Q: What does DFT (r2SCAN) give for CuAgRbF₆ (C2/c, no. 15)?
A: The largest atom-resolved magnetic moment is 1.13 μ_B, the magnetic polarization J is 0.00 T and the magnetic energy difference ΔE = E_other − E_FM (lowest-energy other order) is -86 meV per magnetic atom.

Q: What does DFT (r2SCAN) give for SnNi₄Mn₂Mg (P4/mmm, no. 123)?
A: The largest atom-resolved magnetic moment is 3.85 μ_B, the magnetic polarization J is 1.08 T, the spin polarization ratio at the Fermi energy (absolute value) is 45 % and the magnetic energy difference ΔE = E_other − E_FM (lowest-energy other order) is 42 meV per magnetic atom.